At the r2SCAN level, a (310)-oriented Sc6As2S surface [C2/m, #12] (As termination above Sc) shows a surface energy of 1.0 J/m2.
According to r²SCAN+rVV10 with HSE06 band edges, interstitial H in K4Ru2OCl10 [I4/mmm] (remark: further charges may be stable) has a unpaired electrons (charge +1) of 4.
At the r²SCAN+rVV10 level, a (100)-oriented CdZnSe2 surface [Pmn2_1, #31] (CdZnSe2 termination above CdZnSe2, from the bulk band edges) shows an electron affinity of 4.5 eV.
At the r²SCAN+rVV10 with HSE06 band edges level, Al vacancy in Sr3AlP3 [Cmce] (in the growth that favours it most) (remark: further charges may be stable) shows a formation energy with Fermi level in mid gap of 1.93 eV.
According to HSE06, P on Si's site next to a vacancy of Si in HfSiO4 [I41/amd] (remark: P_Si–v_Si(-5) has rearranged away from the named sites; P_Si–v_Si(-5) may not be converged; P_Si–v_Si can rearrange into a lower defect) has a metastable transition level above valence band (-4/-5) of 5.46 eV and a metastable transition level below conduction band (-4/-5) of 1.78 eV.
At the r²SCAN+rVV10 with HSE06 band edges level, a F dopant on a Se site in ZnIn2Te3Se [P1, #1] (Δμ at the growth limit of lowest defect ΔHf) shows a formation energy with Fermi level in mid gap of 1.41 eV.
At the r2SCAN level, a (100)-oriented Zn2Ge3O8 surface [P4_332, #212] (half a plane of Zn termination above Ge3O8, 2 Zn, Ge3O8, 2 Zn, Ge3O8 and 2 Zn, from the bulk band edges) shows an ionization energy of 8.0 eV.
According to r2SCAN, the (20-1) surface of Cu2(PO4)F [C2/c] (ending in O over F, from the bulk band edges) has an electron affinity of 6.9 eV.
At the DD-RSH-CAM level, a Mg-on-Zn antisite defect in MgZnS2 [Pmc2_1, #26] (remark: further charges may be stable) shows a transition level above valence band (+2/0) of 0.13 eV and a transition level below conduction band (+2/0) of 4.67 eV.
According to r2SCAN, a neutral lattice vacancy in β-Ta [P-42_1m, #113] (Wyckoff position 8f (0.07, 0.76, 0.25), in the Ta-rich limit) has a unrelaxed formation energy of 3.85 eV and a change of net moment of 0.0 μB.
At the r²SCAN+rVV10 with HSE06 band edges level, N on S's site in Ga2TeS2 [I41md] (remark: further charges may be stable) shows a transition level above valence band (0/-1) of 0.84 eV and a transition level below conduction band (0/-1) of 2.18 eV.
At the r2SCAN level, the (010) surface of γ-TeO2 [P212121] (ending in Te over O, from the bulk band edges) shows an electron affinity of 2.4 eV.
At the r2SCAN level, a (101)-oriented TiPd6In surface [P4/mmm, #123] (1.5 Pd (out of 2 Pd) termination above TiPd) shows a work function of 4.3 eV.
According to r2SCAN, the (230) surface of Mg2GaPN4 [Pmn21] (ending in MgGa (out of Mg4Ga2P2N4) over N, N, Mg3GaP2N4 (out of Mg4Ga2P2N4) and N) has an outer atoms move out from slab middle (Ga) of -0.32 Å and an outer atoms move out from slab middle (Mg) of -0.06 Å.
At the r2SCAN level, a (010)-oriented FeIr2 surface [Cmcm, #63] (Fe termination above Ir) shows a work function of 4.8 eV.
According to r2SCAN, a (103)-oriented Ti2Cu3 surface [I4/mmm, #139] (half a plane of Cu termination above Ti, Cu and Cu) has a work function of 4.0 eV.
At the r2SCAN level, a (001)-oriented YbSe2 surface [P4/nmm, #129] (Se termination above Yb) shows a moment within spheres of topmost atoms (Yb) of 0.52 μB.
According to r2SCAN, a disordered solid solution of ZnO1−xTex (x = 0.022) [F-43m, #216] has a volume of 12 Å³/atom.
At the DD-RSH-CAM level, a B dopant on an O site in B-Ta2O5 (8f (0.11, 0.45, 0.97)) (remark: further charges may be stable) shows a transition level above valence band (+3/+2) of 4.73 eV, a transition level below conduction band (+3/+2) of 0.97 eV, a transition level above valence band (+2/-2) of 4.86 eV and a transition level below conduction band (+2/-2) of 0.85 eV.
According to r2SCAN, a disordered solid solution of Y5Ge1.5Sn1.5 [P6_3/mcm, #193] has a volume of 27 Å³/atom.
At the HSE06 level, Y on Al's site next to interstitial H in α-Al2O3 [R-3c] shows a net spin moment (charge -1) of 0 μB.
At the r2SCAN level, a (010)-oriented InAlN2 surface [Pna2_1, #33] (N termination above InAl) shows a computed gap at face of 1.82 eV.
According to r2SCAN, Ti on Hf's site next to interstitial H in HfZrO4 [Pc] (an ordered alloy) has a metastable transition level above valence band (0/-1) of 3.44 eV and a metastable transition level above valence band (-1/-2) of 3.43 eV.
At the r2SCAN level, a (010)-oriented Y4GeO8 surface [Pnma, #62] (O termination above O, Y and Y2GeO4) shows a computed gap at face of 3.64 eV.
According to r2SCAN, a (10-1)-oriented Sr3IrO6 surface [P2_1/c, #14] (O termination above O and O, from the bulk band edges) has an ionization energy of 4.9 eV.
At the r²SCAN+rVV10 level, a (100)-oriented Yb2GeSe4 surface [P2_1/m, #11] (Ge (out of YbGe) termination above 2 Se, Yb (out of YbGe) and Yb) shows a work function of 5.0 eV.
According to r²SCAN+rVV10, a neutral vacant S site in InSbS [C2/m, #12] (S-rich regime) has a formation energy of 2.5 eV.
According to r²SCAN+U, a disordered solid solution of CaVxZr1−xO3 (x = 0.5) [Pnma, #62] has a formation energy of -3.3 eV/atom.
According to r2SCAN, a (201)-oriented YZr3N4 surface [Cmmm, #65] (YZr3N4 termination above YZr3N4) has a work function of 1.8 eV.
According to r2SCAN, a (10-10)-oriented Nd3BeCrS7 surface [P6_3, #173] (Nd termination above S, S and BeS, from the bulk band edges) (remark: 4f levels left out) has an ionization energy of 2.8 eV.
According to r²SCAN with HSE06 band edges, interstitial Mg in MgCN2 [P63/mmc] (in the growth that favours it most) has a formation energy with Fermi level in mid gap of 3.83 eV.
At the r2SCAN level, a neutral vacant O site in Ag2Cr2O7 [P-1, #2] (2i site at (0.39, 0.44, 0.67), O-rich conditions) shows a formation energy of 1.9 eV.